DFT results

r2SCAN+U+rVV10 predicts that TlAg2MnBr6 (R3) has a D(EF) of 0.49 per eV per atom.